With PET-OMAD-S (machine-learned potential), we obtain for GaAl<sub>4</sub>As<sub>3</sub>Sb<sub>2</sub> in R3m, #160 an incompressibility of 59 GPa.